Simulation summary

monoclinic Sc6AsP2Sb3 (space group C2/m)
functional: r2SCAN meta-GGA
D_calc: 4.813 g/cm^3
average nearest-neighbor distance ⟨d_NN⟩: 2.750 angstrom
unit-cell parameter a: 6.825 angstrom
cell length b: 11.81 angstrom
lattice constant c: 6.986 angstrom
cell angle beta (conventional cell): 109.0 °

monoclinic MgCdHg4S6 (space group Cm)
functional: r2SCAN meta-GGA
D_calc: 6.163 g/cm^3
average nearest-neighbor distance ⟨d_NN⟩: 2.512 angstrom
unit-cell parameter a: 7.200 angstrom
cell length b: 12.46 angstrom
lattice constant c: 6.793 angstrom
cell angle beta (conventional cell): 90.02 °

orthorhombic FeSN (space group Pmn2_1)
functional: GGA-PBEsol
D_calc: 5.705 g/cm^3
average nearest-neighbor distance ⟨d_NN⟩: 1.791 angstrom
unit-cell parameter a: 2.892 angstrom
cell length b: 4.109 angstrom
lattice constant c: 4.992 angstrom
avg. NN distance (N): 1.689 angstrom

hexagonal Y3Pd3Si2Ge (space group P-62m)
functional: r2SCAN meta-GGA
D_calc: 7.005 g/cm^3
average nearest-neighbor distance ⟨d_NN⟩: 2.719 angstrom
unit-cell parameter a: 6.838 angstrom
lattice constant c: 4.184 angstrom
mean Pd–neighbor distance (12 nearest neighbors): 2.979 angstrom

tetragonal ordered AlZrTe0.75Se0.25 (space group I4mm)
functional: r2SCAN meta-GGA
D_calc: 5.733 g/cm^3
average nearest-neighbor distance ⟨d_NN⟩: 2.739 angstrom
unit-cell parameter a: 6.467 angstrom
lattice constant c: 12.95 angstrom
mean Te–neighbor distance (9 nearest neighbors): 3.084 angstrom
mean Se–neighbor distance (9 nearest neighbors): 3.045 angstrom

monoclinic ordered CsK0.5Rb0.5Se3 (space group Cm)
functional: HSE06 hybrid DFT
D_calc: 3.908 g/cm^3
average nearest-neighbor distance ⟨d_NN⟩: 2.822 angstrom
unit-cell parameter a: 10.93 angstrom
cell length b: 8.130 angstrom
lattice constant c: 8.265 angstrom
cell angle beta (conventional cell): 90.21 °

triclinic YSc2Hf3C5N (space group P1)
functional: r2SCAN meta-GGA
D_calc: 8.408 g/cm^3
average nearest-neighbor distance ⟨d_NN⟩: 2.291 angstrom
unit-cell parameter a: 5.741 angstrom
cell length b: 5.743 angstrom
lattice constant c: 5.780 angstrom
mean N–neighbor distance (6 nearest neighbors): 2.333 angstrom

tetragonal Li2RaGeTe4 (space group I-42m)
functional: HSE06 hybrid DFT
D_calc: 5.133 g/cm^3
average nearest-neighbor distance ⟨d_NN⟩: 2.783 angstrom
unit-cell parameter a: 7.616 angstrom
lattice constant c: 9.180 angstrom
mean Te–neighbor distance (3 nearest neighbors): 2.773 angstrom

Cu4Zn2Ge2S4TeSe3 (space group P1)
functional: HSE06 hybrid DFT
D_calc: 5.048 g/cm^3
average nearest-neighbor distance ⟨d_NN⟩: 2.328 angstrom
unit-cell parameter a: 6.754 angstrom
cell length b: 6.788 angstrom
lattice constant c: 7.815 angstrom
mean Te–neighbor distance (4 nearest neighbors): 2.575 angstrom

orthorhombic ordered BaSe0.4S0.4Te0.2 (space group Immm)
functional: HSE06 hybrid DFT
D_calc: 4.724 g/cm^3
average nearest-neighbor distance ⟨d_NN⟩: 3.251 angstrom
unit-cell parameter a: 4.673 angstrom
cell length b: 6.659 angstrom
lattice constant c: 23.41 angstrom
mean Se–neighbor distance (6 nearest neighbors): 3.307 angstrom

monoclinic NbVW2Ti4C8 (space group C2/m)
functional: r2SCAN meta-GGA
D_calc: 8.136 g/cm^3
average nearest-neighbor distance ⟨d_NN⟩: 2.154 angstrom
unit-cell parameter a: 20.21 angstrom
cell length b: 3.062 angstrom
lattice constant c: 5.293 angstrom
cell angle beta (conventional cell): 95.06 °

monoclinic ordered ZrSi1.25Ge0.75 (space group Cm)
functional: r2SCAN meta-GGA
D_calc: 5.780 g/cm^3
average nearest-neighbor distance ⟨d_NN⟩: 2.613 angstrom
unit-cell parameter a: 7.466 angstrom
cell length b: 7.397 angstrom
lattice constant c: 7.753 angstrom
cell angle beta (conventional cell): 103.9 °